LAK + a wind-force scattering model gives the vacancy-mediated Hf self-diffusion jump in Al3Hf (I4/mmm) (3.92 Å jump with fractional vector 0, -1, 0, D022 structure) (remark: the same calculation in r2SCAN missed its lab check; may depend on the cell's size; another atom leaves its site on the way; its sign is often wrong in transition metals) an electron-wind coefficient K, the wind's effective charge times the resistivity (negative if pushed along the electron flow) (current along the jump) of -313 μΩ cm.